Calculated properties

We ran CHGNet 0.3.0 (machine-learned potential) on titanium iridium oxide (TiIrO$_4$) [I$\bar{4}$m2, tetragonal] and found that its average volume per atom is 12.0 Å³ per atom.
When platinum nickel silicide (PtNiSi$_2$) [Pmn2$_1$, orthorhombic] (+2.25% shear strain between [010] and [100]) is calculated with SevenNet-0 (machine-learned potential), the E(ε) − E(0) is 1.019 meV/atom and the shear component of the stress tensor is 1.050 GPa.
We ran DFT-LDA on Sn$_2$VTaS$_6$TeSe [P3m1, trigonal] (+2.4% biaxial strain in the (0001) plane) (remark: doubtful: it includes the strain energy of another functional's geometry) and found that its E(ε) − E(0) is 40.11 meV/atom.
We ran DFT (PBE) on gadolinium copper oxide [I4/mmm, tetragonal] (-1.5% biaxial strain in the (001) plane) and found that its maximum site-projected spin moment is 6.766 μB, its E(ε) − E(0) is 7.874 meV/atom and its average in-plane normal stress (+ tensile, − compressive) is -6.217 GPa.
We ran DFT (PBE) on MgBaNa$_2$P$_2$O$_8$ [P$\bar{3}$, trigonal] (-0.75% biaxial strain in the (0001) plane) (remark: without LO-TO splitting) and found that its top zone-centre optical mode is 1072 cm-1.
When Al$_3$Ga$_2$NP$_4$ [Cm, monoclinic] (-1.5% biaxial strain in the (100) plane, other dimensions held) is calculated with DFT (PBEsol), the E(ε) − E(0) is 6.292 meV/atom and the average in-plane normal stress (+ tensile, − compressive) is -3.817 GPa.
We ran DFT (PBE) on Cd2SSe [P-4m2] and found that its lattice constant a is 4.289 Å, its lattice parameter c is 6.067 Å, its D$_{calc}$ is 4.997 g/cm³, its nearest-neighbor distance averaged over all atoms is 2.606 Å, its distance from cadmium to the closest atom in its first coordination shell is 2.585 Å and its longest Cd bond length in the first coordination shell is 2.670 Å.
We ran r2SCAN meta-GGA on AlTi$_2$C MAX phase [P6$_3$/mmc, hexagonal] (at 3 GPa) and found that its N(E) within ~0.2 eV of E$_F$ is 0.321 states/eV per atom.
When NaBiS2 [Cccm] is calculated with PBEsol+D3 (remark: doubtful), the m$_e$* is 0.19 m₀.
We ran PET-MAD-S 1.6 (machine-learned potential) on indium gallium aluminum arsenide (In$_2$GaAl$_2$As$_5$) [R3m, rhombohedral] and found that its average volume per atom is 25.1 Å³ per atom.
When lead bismuth tantalum oxide (Pb$_2$BiTaO$_6$) [I4/m, tetragonal] is calculated with DFT-LDA, the orientationally averaged effective hole mass (harmonic average) is 0.441 m₀.
We ran DFT (PBE) on intermetallic Fe$_3$Ag$_3$Ga$_2$ [Pmmm, orthorhombic] (+2.25% shear strain between [010] and [001]) and found that its N(E) within ~0.2 eV of E$_F$ is 0.727 states/eV per atom, its spin polarization around the Fermi energy is -44.32 %, its maximum site-projected spin moment is 2.597 μB, its E(ε) − E(0) is 1.376 meV/atom and its shear component of the stress tensor is 1.342 GPa.
When lanthanum iron oxide [Pm$\bar{3}$m, cubic] (at 20 GPa) is calculated with DFT (PBEsol), the lattice constant a is 3.702 Å, the D$_{calc}$ is 7.948 g/cm³, the nearest-neighbor distance averaged over all atoms is 2.004 Å and the ⟨d$_{NN}$⟩ (La site, 12-fold coordination) is 2.617 Å. Experimentally, LaFeO3 (orthorhombic perovskite, Pbnm, Pnma) at ambient pressure has a density of 6.705 g/cm³ (powder, XRD Rietveld refinement).
We ran PBE+D3(BJ) on Hf$_5$S$_2$Se$_8$ [P$\bar{3}$m1, trigonal] and found that its average volume per atom is 23.7 Å³ per atom.
When AlGa$_3$P$_3$As [Amm2, orthorhombic] (+2.4% uniaxial strain along [100]) is calculated with GFN1-xTB (tight binding), the average volume per atom is 22.7 Å³ per atom.
When Ni$_6$Pd$_2$Ge$_7$Si [Pm, monoclinic] (-0.5% biaxial strain in the (001) plane) is calculated with DFT (PBEsol), the average volume per atom is 13.6 Å³ per atom.
When RbNaO [P4/nmm] is calculated with HSE06 hybrid DFT, the theoretical minimum direct band gap is 2.151 eV.
When tantalum platinum sulfide (TaPtS$_4$) [P2/m, monoclinic] is calculated with PBE+D3(BJ), the average volume per atom is 19.1 Å³ per atom.
When stannite CNTS is calculated with DFT (PBEsol), the N(E) within ~0.2 eV of E$_F$ is 0.701 states/eV per atom, the spin polarization around the Fermi energy is -15.57 % and the maximum site-projected spin moment is 0.396 μB.
When thallium copper nickel oxide (TlCuNiO$_2$) [Pnma, orthorhombic] is calculated with PBE+U, the maximum site-projected spin moment is 1.360 μB.
When kagome Sn$_6$Mn$_6$Lu [P6/mmm, hexagonal] is calculated with PET-OMat-S (machine-learned potential), the average volume per atom is 17.8 Å³ per atom.
When gallium aluminum antimonide (GaAlSb$_2$) [P$\bar{4}$m2, tetragonal] is calculated with PET-OMAD-S (machine-learned potential), the wavenumber of the lowest-lying optical phonon at the Brillouin zone centre (negative if imaginary) is 59.96 cm-1.
When Ti7NiSi8 [Pm] (-0.75% biaxial strain in the (001) plane) is calculated with DFT (PBEsol), the average volume per atom is 14.1 Å³ per atom.
When Ta2TiN3 [P-6] (on the lattice of Ta2VN3) is calculated with TPSS, the N(E) within ~0.2 eV of E$_F$ is 0.237 states/eV per atom.